DFT-PBEsol run on ZnCuO2 (P3m1) finished: bulk modulus K = 147 GPa
DFT (LDA) run on Hg4Te3Se (P-43m) finished: bulk modulus K = 49 GPa
DFT-PBE run on NbTaAs2O10 (P4mm) finished: bulk modulus K = 99 GPa
Stillinger-Weber (force field) run on Zn5Se3Te2 (Imm2) finished: bulk modulus K = 76 GPa
PET-OMat-S+D3(BJ) (machine-learned potential) run on SnZrS4 (P2/m) finished: bulk modulus K = 40 GPa
SevenNet-0 (machine-learned potential) run on chalcopyrite CdSiAs2 (I-42d) finished: bulk modulus K = 58 GPa
SevenNet-0+D3(BJ) (machine-learned potential) run on Bi3SbS2Te4 (Cm) finished: bulk modulus K = 42 GPa
PET-OMat-S (machine-learned potential) run on Al2CuNi (Imm2) finished: bulk modulus K = 119 GPa
DFT-PBE run on Si7Ge (P-43m) finished: bulk modulus K = 85 GPa
PET-OMAD-S+D3(BJ) (machine-learned potential) run on Ga4AlAs2PSb2 (Cm) finished: bulk modulus K = 65 GPa
DFT-PBEsol run on ZnMg3O4 (P-43m) finished: bulk modulus K = 125 GPa
DFT-PBE run on NbRu3Al2 (P-3m1) finished: bulk modulus K = 221 GPa
PET-OMat-S (machine-learned potential) run on Ni3CoFe2O8 (R-3m) finished: bulk modulus K = 166 GPa
MACE-MPA-0 (machine-learned potential) run on FeMoSi2 (P21) finished: bulk modulus K = 172 GPa
SevenNet-0 (machine-learned potential) run on GaLiS2 (I-42d) finished: bulk modulus K = 39 GPa
MACE-MPA-0 (machine-learned potential) run on Sn8AuPd (C222) finished: bulk modulus K = 52 GPa